| Compound | Symmetry | Case | Functional | Remark | Result |
|---|---|---|---|---|---|
| reaction Ru(acac)2(CO)2* → Ru(CH3C(O)CHC(CH2)O)(acac)(CO)2* + H* on Ru(10-15) precovered with 8.9 H per nm² | - | 1.69 nm² cell, acac: acetylacetonate | harmonic transition-state theory on rev-vdW-DF2 | this method missed its lab check on clean surfaces' barriers; any barrier to entering the layer is left out; may be too fast, as any rise to the separated fragments isn't counted | log10 of the probability of reaction per impinging gas molecule at 300 °C, provided the layer does not block it 0.0 |
| bond-breaking step that turns adsorbed CH3CH2CH2 into adsorbed CH3CHCH2 plus hydrogen adatom on Co/Si-terminated CoSi2(110) | - | - | optB88-vdW//rev-vdW-DF2 | not checked against measurements | reaction energy at infinite separation of the adsorbed species -0.08 eV |
| SiH3N(CH3)2* → SiH2N(CH3)2* + H* step on Si-terminated TaSi2(10-12) at a N(CH3)2 precoverage of 3.9 nm⁻² | - | lateral cell area: 1.53 nm² | harmonic transition-state theory on r2SCAN+rVV10//rev-vdW-DF2 | the same calculation in rev-vdW-DF2 missed its lab check on clean surfaces' barriers; the layer rearranges into a higher form than its reference, and a lower one may exist; any barrier to entering the layer is left out; no saddle, as the path falls straight to the products; may be too fast, as any rise to the separated fragments isn't counted | log10 of the probability of reaction per impinging gas molecule at 300 °C, provided the layer does not block it -1.3 |
| hexagonal gallium nitride (GaN) | P63mc, hexagonal | interstitial N atom at a perfect basal ⟨a⟩ screw dislocation, Burgers vector 1/3⟨11-20⟩, line along ⟨11-20⟩, core structure: shuffle set, in the middle of a six-membered ring, one defect per 12.7 Å of line | HSE06 on r2SCAN geometries | the same calculation in r2SCAN missed its lab check in Si | binding energy to the dislocation (positive = attractive) for a mid-gap Fermi level, charge state 0 at the core and +1 in the bulk 2.56 eV; binding energy to the dislocation in charge state +1 (positive = attractive) 2.11 eV; binding energy to the dislocation in charge state 0 (positive = attractive) 2.95 eV; binding energy to the dislocation in charge state -1 (positive = attractive) 3.74 eV |